First-principles data

orthorhombic Y$_{2}$FeNiGe$_{4}$ (space group Amm2) by GGA-PBEsol → computed band gap 0.00 eV
orthorhombic InGaNAs (space group Pmc2$_{1}$) by HSE → computed smallest direct gap 0.381 eV
monoclinic Ti (space group C2/m), $\mathrm{Hf_{Ti}}$ (site 1 of 2), 1 of 36 replaced by optB88-vdW (remark: doubtful: it includes the strain energy of another functional's geometry) → substitution energy 0.17 eV
In2GaAlP4 (space group Pm), neutral Al vacancy (site 2 of 2), 32-atom cell by r²SCAN+D4 (remark: doubtful: the cell, or its vacuum, may be too small for this result) → computed widest gap near the Fermi level 1.451 eV [observed: undoped Al0.25Ga0.25In0.5P (alloy, F-43m): band gap 2.25 eV (disordered alloy, at direct-indirect crossover composition)]
trigonal Sc$_{3}$Ir$_{2}$Co (space group P$\bar{3}$m1), (10$\bar{1}$0) face, 7.7-Å-thick slab by GGA-PBEsol → work function 3.47 eV
Cu3Au-type MnPt$_{3}$ by GGA-PBEsol → density of states within about 0.4 eV of the Fermi level 0.861 states/eV per atom, spin polarisation near the Fermi level 38.51 %, largest spin moment on one atom 3.778 μB [observed: ordered moment 3.6 μB (for Mn)]
HgZn5S3Se3 (space group Pm), P substituting for S (next to 2 Hg and 2 Zn), 1 in 6 by HSE (remark: doubtful: it includes the strain energy of another functional's geometry) → substitution energy 2.17 eV
tetragonal HfTa$_{4}$Ir$_{5}$ (space group P4/mmm), (110) face, 8.1-Å-thick slab by HSE → work function 4.47 eV